Computed values

Q: What does DFT-HSE06 give for a (100)-oriented surface of barium hafnium tungsten nitride (BaHfWN$_{4}$) (P2$_{1}$/m) (10.8 Å film)?
A: The electron affinity is 3.0 eV.

Task: estimate the DFT-PBEsol result for the point defect C$_\text{Ge}^{×}$ (next to 3 Ge and 1 Si) in Ge$_{3}$Si$_{2}$C (P3m1) (24-atom cell).
Answer: density of states within about 0.4 eV of the Fermi level 0.140 states/eV per atom